Crystal, Space group, Case, Functional, Remark, Result
zinc silicate-IV, -, Ge-on-Zn substitution, the study of a defect in DD-RSH-CAM (with r2SCAN's lattice and size correction), -, "DD-RSH-CAM donor transition level below the conduction band minimum 2.26 eV; distance of the deepest charge transition level from the closer band edge, calculated with DD-RSH-CAM 2.26 eV"
wurtzite gallium nitride, -, F interstitial defect, the study of a defect in DD-RSH-CAM (with r2SCAN's lattice and size correction), -, "DD-RSH-CAM donor transition level below the conduction band minimum 2.55 eV; DD-RSH-CAM acceptor transition level of the defect relative to the valence band maximum 1.08 eV; distance of the deepest charge transition level from the closer band edge, calculated with DD-RSH-CAM 1.08 eV"
cubic indium oxide, -, interstitial O, the study of a defect in DD-RSH-CAM (with r2SCAN's lattice and size correction), -, "DD-RSH-CAM donor transition level below the conduction band minimum 1.82 eV; DD-RSH-CAM acceptor transition level of the defect relative to the valence band maximum 3.38 eV; distance of the deepest charge transition level from the closer band edge, calculated with DD-RSH-CAM 1.82 eV"
Zn5Al2S8, "I-4m2, #119", Mg interstitial defect, the study of a defect in DD-RSH-CAM (with r2SCAN's lattice and size correction), -, "DD-RSH-CAM donor transition level below the conduction band minimum 0.59 eV; distance of the deepest charge transition level from the closer band edge, calculated with DD-RSH-CAM 0.59 eV"
magnesium telluride (MgTe), "F-43m, #216", Fe interstitial defect, the study of a defect in DD-RSH-CAM (with r2SCAN+rVV10's lattice and size correction), -, "DD-RSH-CAM donor transition level below the conduction band minimum 0.54 eV; DD-RSH-CAM acceptor transition level of the defect relative to the valence band maximum 3.49 eV; distance of the deepest charge transition level from the closer band edge, calculated with DD-RSH-CAM 1.99 eV"
2H-silicon carbide, "P6_3mc, #186", Li interstitial defect, a hydrogen-like model (on r2SCAN's band mass), a hydrogen-like estimate, "DD-RSH-CAM donor transition level below the conduction band minimum 0.05 eV; distance of the deepest charge transition level from the closer band edge, calculated with DD-RSH-CAM 0.05 eV"
Al2SbAs, P-4m2, interstitial Se, the study of a defect in DD-RSH-CAM (on r2SCAN+rVV10's structures), -, "DD-RSH-CAM donor transition level below the conduction band minimum 1.38 eV; distance of the deepest charge transition level from the closer band edge, calculated with DD-RSH-CAM 0.04 eV"
C6H12O, "Pc, #7", vanadium-on-C substitution, the study of a defect in DD-RSH-CAM (with r2SCAN+rVV10's lattice and size correction), -, "DD-RSH-CAM donor transition level below the conduction band minimum 6.86 eV; DD-RSH-CAM acceptor transition level of the defect relative to the valence band maximum 5.82 eV; distance of the deepest charge transition level from the closer band edge, calculated with DD-RSH-CAM 4.04 eV"
B-tantalum pentoxide, -, interstitial O, the study of a defect in DD-RSH-CAM (with r2SCAN's lattice and size correction), -, "DD-RSH-CAM donor transition level below the conduction band minimum 3.55 eV; DD-RSH-CAM acceptor transition level of the defect relative to the valence band maximum 3.42 eV; distance of the deepest charge transition level from the closer band edge, calculated with DD-RSH-CAM 2.29 eV"
BiIn2GaS6, "P2_1/m, #11", Be interstitial defect, the study of a defect in DD-RSH-CAM (with r2SCAN+rVV10's lattice and size correction), -, "DD-RSH-CAM donor transition level below the conduction band minimum 0.95 eV; distance of the deepest charge transition level from the closer band edge, calculated with DD-RSH-CAM 0.95 eV"
cristobalite-type BAsO4, I-4, Be on B's site, the study of a defect in DD-RSH-CAM (with r2SCAN's lattice and size correction), -, "DD-RSH-CAM donor transition level below the conduction band minimum 7.92 eV; DD-RSH-CAM acceptor transition level of the defect relative to the valence band maximum 3.24 eV; distance of the deepest charge transition level from the closer band edge, calculated with DD-RSH-CAM 3.24 eV"
SnO, Pmn21, interstitial Sn, the study of a defect in DD-RSH-CAM (with r2SCAN+rVV10's lattice and size correction), -, DD-RSH-CAM donor transition level below the conduction band minimum 1.43 eV
Hg2CdS3, "Cc, #9", Hg on the Cd site, the study of a defect in DD-RSH-CAM (with r2SCAN+rVV10's lattice and size correction), -, "DD-RSH-CAM donor transition level below the conduction band minimum 1.01 eV; distance of the deepest charge transition level from the closer band edge, calculated with DD-RSH-CAM 0.18 eV"
MgAl2Se2S2, R-3m, Na on Mg's site, the study of a defect in DD-RSH-CAM (with r2SCAN+rVV10's lattice and size correction), -, "DD-RSH-CAM donor transition level below the conduction band minimum 2.86 eV; DD-RSH-CAM acceptor transition level of the defect relative to the valence band maximum 1.14 eV; distance of the deepest charge transition level from the closer band edge, calculated with DD-RSH-CAM 1.14 eV"
barium hexafluorostannate (BaSnF6), "R-3, #148", K-on-Ba substitution, the study of a defect in DD-RSH-CAM (with r2SCAN's lattice and size correction), -, "DD-RSH-CAM donor transition level below the conduction band minimum 8.97 eV; DD-RSH-CAM acceptor transition level of the defect relative to the valence band maximum 3.69 eV; distance of the deepest charge transition level from the closer band edge, calculated with DD-RSH-CAM 3.69 eV"
Be2GeSiN4, I-4, In on Ge's site, the study of a defect in DD-RSH-CAM (with r2SCAN's lattice and size correction), -, "DD-RSH-CAM donor transition level below the conduction band minimum 4.85 eV; DD-RSH-CAM acceptor transition level of the defect relative to the valence band maximum 1.23 eV; distance of the deepest charge transition level from the closer band edge, calculated with DD-RSH-CAM 1.23 eV"